Simulation summary

r2SCAN meta-GGA gives Ta5N6 [No. 193] a ⟨V_Bader⟩(Ta) of 10.8 Å^3 and a ⟨V_Bader⟩(N) of 11.2 Å^3.